DFT results

formula & space group & method & mass density [g cm⁻³] & formation energy ΔE$_{cp}$ relative to the most competing phases [meV atom⁻¹] & cohesive energy per atom [eV per atom] & density of states at the Fermi energy [per eV per atom] \\
\hline
ZrMnAs & P-62m & DFT-r2SCAN & 7.32 & 26 & 4.79 & 0.51 \\